PET-OMAD-S+D3(BJ) (machine-learned potential) run on KSrSb in P4/nmm finished: G_Hill = 8.48 GPa, Young's modulus (Voigt–Reuss–Hill average) = 21.94 GPa, elastic tensor component C11 = 36.24 GPa, elastic tensor component C12 = 2.40 GPa, elastic tensor component C13 = 12.47 GPa, elastic tensor component C33 = 34.03 GPa
PET-OMat-S (machine-learned potential) run on Zr₃Ta₃Si₄ in #38 finished: G_Hill = 105.7 GPa, Young's modulus (Voigt–Reuss–Hill average) = 262.6 GPa, VRH Poisson's ratio = 0.243, longitudinal sound speed in the polycrystalline material = 5.885 km/s, polycrystalline transverse sound velocity = 3.431 km/s, Debye characteristic temperature from elastic data = 439.1 K
DFT-PBEsol run on Lu₂Zr₂S₇ in #227 finished: G_Hill = 24.72 GPa, Young's modulus (Voigt–Reuss–Hill average) = 67.56 GPa, elastic tensor component C11 = 140.2 GPa, elastic tensor component C12 = 56.38 GPa, elastic tensor component C44 = 17.11 GPa
MACE-MPA-0+D3(BJ) (machine-learned potential) run on orthorhombic calcium titanate in #62 finished: G_Hill = 103.5 GPa, Young's modulus (Voigt–Reuss–Hill average) = 261.6 GPa, VRH Poisson's ratio = 0.264, longitudinal sound speed in the polycrystalline material = 8.950 km/s, polycrystalline transverse sound velocity = 5.071 km/s, Debye characteristic temperature from elastic data = 750.0 K [measured: shear modulus 104 GPa (perovskite), Poisson's ratio 0.25 (perovskite), longitudinal speed of sound 8.84 km/s (perovskite, isotropic aggregate), transverse speed of sound 5.07 km/s (orthorhombic, polycrystal), Debye temperature 750 K]
PET-OMat-S (machine-learned potential) run on Nb₂Mn₃Pd in #194 finished: G_Hill = 67.45 GPa, Young's modulus (Voigt–Reuss–Hill average) = 180.5 GPa, elastic tensor component C11 = 269.5 GPa, elastic tensor component C12 = 127.6 GPa, elastic tensor component C13 = 148.4 GPa, elastic tensor component C33 = 287.6 GPa
PET-OMAD-S (machine-learned potential) run on TiSiC2 in R3m, R3m order with 38% unlike pairs finished: G_Hill = 70.85 GPa, Young's modulus (Voigt–Reuss–Hill average) = 187.9 GPa, elastic tensor component C11 = 322.3 GPa, elastic tensor component C12 = 107.2 GPa, elastic tensor component C13 = 102.9 GPa, elastic tensor component C33 = 354.1 GPa
DFT-r2SCAN run on Hf₄Ru₅Li in #123, using the Hf₄Ru₅Zn cell parameters finished: G_Hill = 74.03 GPa, Young's modulus (Voigt–Reuss–Hill average) = 193.1 GPa, elastic tensor component C11 = 339.1 GPa, elastic tensor component C12 = 100.6 GPa, elastic tensor component C13 = 84.41 GPa, elastic tensor component C33 = 271.8 GPa
SevenNet-l3i5 (machine-learned potential) run on Ti₆CoS₂ in #189 finished: G_Hill = 40.30 GPa, Young's modulus (Voigt–Reuss–Hill average) = 110.3 GPa, elastic tensor component C11 = 193.7 GPa, elastic tensor component C12 = 136.4 GPa, elastic tensor component C13 = 110.9 GPa, elastic tensor component C33 = 165.7 GPa
PET-OMAD-S+D3(BJ) (machine-learned potential) run on SnGe3P4 in R-3m finished: G_Hill = 30.30 GPa, Young's modulus (Voigt–Reuss–Hill average) = 75.46 GPa, ω_max(Γ) of the simulation cell = 375.7 1/cm, energy relative to the ordered C2/m structure = 5.635 meV/atom, VRH Poisson's ratio = 0.245
SevenNet-l3i5 (machine-learned potential) run on GdSbSO2 in Cm finished: G_Hill = 19.09 GPa, Young's modulus (Voigt–Reuss–Hill average) = 50.56 GPa, VRH Poisson's ratio = 0.324, longitudinal sound speed in the polycrystalline material = 3.629 km/s, polycrystalline transverse sound velocity = 1.850 km/s, Debye characteristic temperature from elastic data = 225.8 K
PET-OMAD-S (machine-learned potential) run on Zr4Pt4SiGe3 in Pm finished: G_Hill = 79.33 GPa, Young's modulus (Voigt–Reuss–Hill average) = 205.6 GPa, VRH Poisson's ratio = 0.296, longitudinal sound speed in the polycrystalline material = 4.856 km/s, polycrystalline transverse sound velocity = 2.615 km/s, Debye characteristic temperature from elastic data = 340.7 K
MACE-MPA-0 (machine-learned potential) run on Ti₄Ge₂SnPb in #10 finished: G_Hill = 20.55 GPa, Young's modulus (Voigt–Reuss–Hill average) = 57.08 GPa, VRH Poisson's ratio = 0.389, longitudinal sound speed in the polycrystalline material = 3.969 km/s, polycrystalline transverse sound velocity = 1.694 km/s, Debye characteristic temperature from elastic data = 212.9 K